According to HSE06 (partly with r²SCAN force constants) + T-matrix and Boltzmann transport, a Fe_i center in tetragonal rutile stannic oxide (defects with charge +3 and 5 unpaired electrons, no phonon scattering by free carriers, mean over crystal directions) (remark: the same calculation in r2SCAN missed its lab check on dopants that give free carriers; the defect's scattering is probably a little low; leaves out scattering by the defect's spin or reorientation) has a lattice thermal conductivity at 300 K (1e17 defects/cm³) of 47.7 W/(m K), a lattice thermal conductivity at 300 K (1e18 defects/cm³) of 47.1 W/(m K), a lattice thermal conductivity at 300 K (1e19 defects/cm³) of 42.8 W/(m K), a lattice thermal conductivity at 300 K (1e20 defects/cm³) of 26.7 W/(m K) and a lattice thermal conductivity at 300 K (1e21 defects/cm³) of 10.7 W/(m K). At the B2GP-PLYP-D3(BJ)//ωB97X-D3(BJ) level, the H⁻ + Zr(O)H⁺ ion-pair channel of gas-phase Zr(O)H2 under electron impact (remark: not checked against measurements) shows a thermochemical threshold energy at 0 K of 9.34 eV. At the HSE06 level, a Mn_Si center in β-silicon nitride (space group P6_3/m) (charge -2, spin 5/2, about Cs symmetry, nucleus: Mn with 4 N at 1.97 to 1.99 Å, part of the defect and with the most spin) (remark: not checked against measurements) shows a quadrupole coupling eQVzz/h of ⁵⁵Mn of 13.2 MHz and a field-gradient asymmetry η of 0.41. At the vdW-DF2 level, SiH4 on clean IrO2(110) (coverage 0.83 per nm², reacted: split into SiH2 (on Ir and O), H (on O) and H (on Ir), 2 Si-H bonds opened) (remark: the same calculation in r2SCAN+rVV10 missed its lab check; the thin slab distorts; other products may be lower) shows a reactive adsorption energy from the gas (negative if exothermic) of -3.69 eV. According to r²SCAN-D4//rev-vdW-DF2, solid Pd(C10H5F7NO)2 (C10H5F7NO has SMILES [O-]C(=Cc1ccccn1)C(F)(F)C(F)(F)C(F)(F)F) (molecular solid, P21/c, 2 f.u. per primitive cell) (remark: the same calculation in rev-vdW-DF2 missed its lab check on differences between like compounds) has a static sublimation energy (no vibrations) of 157.7 kJ/mol, a sublimation enthalpy at 298 K (estimated as the static energy minus 2RT) of 152.8 kJ/mol and a D4 dispersion part of the static sublimation energy of 101.5 kJ/mol. According to rev-vdW-DF2, Lu(C5H5)3(cr) (molecular crystal, space group P212121, 4 formula units per primitive cell, hypothetical packing copied from the Yb analogue) (remark: this method missed its lab check on differences between like compounds; probably too high, as the crystal has no thermal expansion or disorder) has a sublimation entropy at 298 K and 1 bar of 204 J/(mol K). According to RPBE//rev-vdW-DF2, CH3CHCH2N(CH3)CH3 on the mixed nickel/silicon-terminated NiSi (111) surface (remark: the same calculation in rev-vdW-DF2 missed its lab check) has a formation energy (against CH4(g), NH3(g) and H2(g)) of 4.72 eV. According to r²SCAN+rVV10 on rescaled rev-vdW-DF2 geometries, H incorporated interstitially just under the mixed Co–Si termination of CoSi(100) (1.3 H atoms/nm², lowest-energy site within 2.15 Å below the surface) (remark: the same calculation in rev-vdW-DF2 missed its lab check on pure metals; the slab may have a lower magnetic state) has an energy relative to H on the surface of 0.95 eV. According to r²SCAN with semicore states, a Zn atom (bonded to 4 O at 1.92 to 2.00 Å) in amorphous Ga-Zn oxide (Ga:Zn = 1:2) (defect-free, quenched sample 2) (remark: such values missed their lab check; a learned potential made the glass) has a quadrupole coupling C_Q of ⁶⁷Zn of 16.9 MHz. At the rev-vdW-DF2 level, SiBr3I on Si-terminated NbSi2(10-12) shows a zero-point energy change on adsorption of 0.01 eV, a net Bader charge on the adsorbate of -0.11 e, a work function change on adsorption (one adsorbate per 1.53 nm²) of -0.33 eV and a highest harmonic wavenumber of the adsorbate of 455 cm-1. According to transition-state theory on RPBE//r²SCAN+rVV10, the reaction SnH3* → SnH* + H2(g) (elimination from an adsorbed fragment; the group's H leaves with one of its own H atoms) at two bonded surface atoms (Ge-SnH3 and Ge-H) on hydrogen-passivated germanium (110) surface outside the reaction site (surface supercell of 1.36 nm²) (remark: not checked against measurements; a higher saddle may lie on the way; the surface rearranged as it relaxed) has a log10 of the rate constant of crossing the barrier in s⁻¹ (300 °C) of 1.7, a log10 of the rate constant of crossing the barrier in s⁻¹ (400 °C) of 3.4 and a log10 of the rate constant of crossing the barrier in s⁻¹ (500 °C) of 4.7. At the transition-state theory on r²SCAN+rVV10 level, the reaction [CHO2]* + HfCp(NMe2)3 → NMe2* + [CHO2]Hf(C5H5)(NMe2)2* (HfCp(NMe2)3 = (cyclopentadienyl)tris(dimethylamido)hafnium) at a full inhibitor layer of HCOOH (bound by HCOOH → CHO2* + ½ H2; 7.6 per nm²), less one molecule per cell, on bare Ru(0001) (1.57 nm² cell, gas at 10 Pa) (remark: not checked against measurements; with estimated vibrations) shows a log10 of the net rate per site in s⁻¹, ignoring competing reactions (150 °C) of -21.2, a log10 of the net rate per site in s⁻¹, ignoring competing reactions (250 °C) of -18.5 and a log10 of the net rate per site in s⁻¹, ignoring competing reactions (350 °C) of -16.6.